Calculated properties

scandium indium bismuth oxide (ScInBiO₂) in I4mm, (001) in-plane biaxial strain of +2.4% by DFT-r2SCAN (remark: without LO-TO splitting) => highest phonon wavenumber at q = 0 (without LO–TO splitting) 522 cm-1
Ag₆AsPS₈ in Pm, -0.8% uniaxial strain parallel to [100] by DFT-HSE06 => V/N 22.5 A^3/atom